Computed values

- dimerized Ge(100)-(2×1) slab with one Ge–OH and one Ge–H bond per dimer (all Ge–OH on the same side of the row), band of the bend of GeH bonded to three Ge (2 modes per cell) at the reacting site before the step O-H* + MoO2Cl2 → O-MoO2Cl* + HCl, 1.3 nm² supercell: GGA-PBEsol (remark: not checked against measurements; rough, from few k-points) total in-plane IR intensity per cell (both components added) 1100 km/mol
- diamond cubic silicon, niobium at an interstitial site, μ_tot(q = +2) = 3 μB, μ_tot(q = +1) = 2 μB: HSE06 hybrid DFT transition level ε(+2/+1) measured from the VBM 0.22 eV, transition level ε(+2/+1) measured down from the CBM 0.92 eV; vs experiment: Si (Fd-3m): defect level above the valence band 0.18 eV (single crystal, for Nb, double donor, interstitial, DLTS)
- w-Al0.917Yb0.083N with a 180° domain wall on (10-10), IDB*-type inversion domain wall (zigzag), one random occupation of a 216-site cell: r2SCAN+rVV10 (remark: not checked against measurements) domain wall energy per unit area 201 mJ/m², mean Eb for domain wall motion by one step, wall kept flat 527 mJ/m²
- amorphous phase of In-Ga-Zn-O with 1:3:2 cation stoichiometry, O atom (bonded to 1 In and 2 Ga; 3.41 Å from the defect) at an O vacancy holding one H (charge +1; as H on metal; the missing O was bonded to 2 In, 1 Ga and 1 Zn; nearest metals Ga at 1.7 Å, In at 2.1 Å, In at 2.6 Å, Zn at 2.6 Å and Ga at 3.7 Å): LAK on r2SCAN geometries (remark: such values missed their lab check; a learned potential made the glass) ¹⁷O QCC (C_Q) 4.58 MHz
- gas-phase reaction ReCp(CO)2(CNMe) → ReCp(CO)2 + CNMe, CNMe: methyl isocyanide: CCSD(T)//PBE0-D3(BJ) (remark: not checked against measurements) enthalpy of bond dissociation at 298 K 278.1 kJ/mol
- rutile germanium dioxide in No. 136, germanium-site molybdenum, ground-state structure at each charge state q: r2SCAN meta-GGA (remark: not checked against measurements) transition level ε(+1/0) measured from the VBM 1.77 eV, pressure dependence of the (+1/0) level above EV, d(ET − EV)/dP 8 meV/GPa, pressure coefficient of EC − ε(+1/0) 43 meV/GPa
- an extra Sn atom in amorphous W2C, relaxed from the largest voids, mean over sites: r2SCAN meta-GGA (remark: a learned potential made the glass) Bader effective charge of Sn at the easiest hop's saddle, positive for electron loss 0.24 e, V_Bader(Sn) at the lowest-barrier saddle point 17.2 Å³, m_Sn at the transition state (TS) of the lowest-barrier hop 0.0 μ_B, shortest interatomic distance to Sn at the saddle point of the minimum-barrier jump 2.30 Å
- an adatom of Zr on free-standing monolayer 2H-MoS2: HSE06 hybrid DFT (remark: the same atoms are lower as another defect; the spin is unsure; such sites, shapes and spins missed their lab check) total spin moment, charge state 0 0.0 μ_B